Computed values

Compound & System & Theory & Remark & Average effective coordination number (ECN) of lanthanum atoms & Average La bond length [angstrom] & Average net Bader charge per La atom [e] & Mean number of cations bound to F & Average F bond length [angstrom] & Average net Bader charge per F atom [e] \\
\hline
unsupported (100) nanosheet comprising 6 cationic layers of orthorhombic Pca21-ZrO$_2$ & polar axis c, 1×2 cell, bare, doped with 1 La for Zr and 1 F for O per 51 Å² cell, dopants in the second cation layer & r²SCAN+rVV10 & not checked against measurements & 6.7 & 2.375 & 2.16 & 3 & 2.340 & -0.83 \\
unsupported (100) nanosheet comprising 6 cationic layers of orthorhombic Pca21-Hf$_{0.5}$Zr$_{0.5}$O$_2$ & polar axis c, Hf and Zr in alternate planes, 1×2 cell, bare, doped with 1 La for Hf and 1 F for O per 51 Å² cell, dopants in the outermost cation layer at the face with the lower vacuum level before doping & r²SCAN+rVV10 & not checked against measurements; the doped film is only metastable & 4.0 & 2.312 & 2.20 & 2 & 2.290 & -0.79 \\